| Compound | Space group | Case | Functional | Remark | Result |
|---|---|---|---|---|---|
| Ge3Si3N8 | C2 | neutral N vacancy (site 4 of 4), 28-atom cell | PBEsol | doubtful | net spin magnetic moment per cell 0.481 μ_B; largest local spin magnetic moment μ<sub>spin</sub> 0.070 μ_B |
| Ta<sub>2</sub>Nb<sub>2</sub>P<sub>3</sub>N | C2, No. 5 | substitutional silicon impurity at the phosphorus site (Si<sub>P</sub>) (next to 2 Nb and 4 Ta), 16.7% Si | PBEsol | - | unit cell dimension a 4.579 angstrom; cell length b 11.10 angstrom; c lattice constant 4.568 angstrom; ⟨d<sub>NN</sub>⟩ (dopant site, 6-fold coordination) 2.467 angstrom; change in cell volume per atom 0.959 % |
| cubic perovskite barium stannate | - | substitutional aluminum impurity at the tin site (Al<sub>Sn</sub>), 1 in 8 | PBE | - | unit cell dimension a 4.154 angstrom; ⟨d<sub>NN</sub>⟩ (dopant site, 6-fold coordination) 2.009 angstrom; change in cell volume per atom -1.783 % |
| silicon-I | - | neutral vacancy (V<sub>Si</sub>), 32-atom cell | PBE | - | avg. 1NN radial relaxation around the defect (+ outward, − inward) -0.105 angstrom; maximum displacement of a host atom from its unrelaxed position 0.105 angstrom |